Simulation summary

Mg_i in a-SiOCN:H (11% H), midgap Fermi level
functional: r2SCAN+rVV10 on r2SCAN geometries
remark: not checked against measurements; the glass is a bond-switching model; no lower charge was tried
energetically favoured charge state: 0.00 e

an extra Sc atom in hydrogenated amorphous silicon carbide (SiC:H) with 42% H, Fermi level at mid-gap
functional: HSE06 on r2SCAN geometries
remark: not checked against measurements; the glass is a bond-switching model; no lower charge was tried; charge or spin leaves the guest in some cells
energetically favoured charge state: 0.00 e

added Rh atom in a-Y2Si2O7, midgap Fermi level
functional: PBEsol on r2SCAN geometries
remark: not checked against measurements; a learned potential made the glass
energetically favoured charge state: 1 e

an extra Ca atom in amorphous Ta3N5, Fermi level at mid-gap
functional: PBEsol on r2SCAN geometries
remark: not checked against measurements; a learned potential made the glass
energetically favoured charge state: 2 e

GaN [P63mc], Li on Ga's site at the threading screw (c-type) dislocation, Burgers vector [0001], line along [0001], lowest core structure found, one defect per 10.4 Å of line
functional: HSE06 on r2SCAN geometries
remark: not checked against measurements
most stable charge state at the dislocation core with the Fermi level at mid-gap: 1 e
most stable charge state in the bulk with the Fermi level at mid-gap: -2 e
ε(+1/0) − E_VBM,bulk at the core: 2.15 eV
ε(0/-2) − E_VBM,bulk at the core: 2.44 eV
ε(+1/0) − E_VBM in the bulk: 0.03 eV
ε(0/-1) − E_VBM in the bulk: 0.41 eV

cubic Ge [Fd-3m], Li interstitial at the perfect screw dislocation, Burgers vector 1/2⟨110⟩, line along ⟨110⟩, core structure: glide set, reconstructed with a double period, one defect per 16.1 Å of line
functional: HSE06 on r2SCAN geometries
remark: not checked against measurements; an electronic state is unsure
stable q (core site, E_F 48% of the way from VBM to CBM): 1 e
ground-state charge of the defect in bulk material away from the dislocation, Fermi level 48% of the gap above the valence band edge: 1 e

added Ir atom in a-Si4O5N2, midgap Fermi level
functional: PBEsol on r2SCAN geometries
remark: not checked against measurements; a learned potential made the glass
energetically favoured charge state: 0.00 e

interstitial Ag atom in amorphous hydrogenated silicon carbonitride, a-SiCN:H, containing 21 at.% H, midgap Fermi level
functional: r2SCAN+rVV10 on r2SCAN geometries
remark: not checked against measurements; the glass is a bond-switching model; no lower charge was tried; the guest binds to a flaw of the glass in some cells
energetically favoured charge state: -1 e